First-principles data

Formula	Symmetry	Method	Result
Ba3ScFeO6	R-3c	PBE+U	a-axis length 10.35 Å; lattice parameter c 11.29 Å
GaAl2Sb3	Cm	DFT-PBEsol	a-axis length 7.532 Å; b-axis lattice constant 13.05 Å; lattice parameter c 7.533 Å; density ρ 4.653 g/cm³; ⟨dNN⟩ 2.657 Å; ∠(a, c) of the conventional cell 109.4 degrees